Calculated properties

Formula  Space group  Case  Method  Remark  Result
VMn2As(110) slab  Fm-3m  4.0 Å slab  PBEsol  doubtful  average DOS within approximately ±0.2 eV of the Fermi level 0.999 states/eV per atom; DOS spin polarization near E_F -34.50 %; largest local spin magnetic moment μ_spin 1.625 μ_B
Ni4Zn(110) slab  I4/m  7.8 Å slab  r²SCAN  -  net magnetic moment μ 0.49 μB per atom
Ge3Si2C(100) slab  I-4m2  5.5 Å thick hydrogen-passivated film  HSE06  doubtful: it includes the strain energy of another functional's geometry  surface energy referenced to the bulk and molecular H2 -0.242 J m⁻²
PdCuGa  I4mm  -  WC  -  volume 13.5 Å³ per atom
Pt2B  P63/mmc  Ru substituting for Pt, 1 in 16  PET-OMat-S (machine-learned potential)  -  energy of substitution 0.39 eV
InGaWO6  P-421m  -  PBEsol  -  average electron effective mass 0.60 m_e
CdHg5Te6  P3m1  neutral Hg vacancy (site 4 of 5), 36-atom cell, from the pure elements  PBEsol  doubtful  formation energy 1.48 eV
MnFeSi2  Fm-3m  In substituting for Si, 1 in 16  LDA  doubtful  net spin magnetization integrated over the cell 0.003 μ_B; largest local spin magnetic moment μ_spin 0.001 μ_B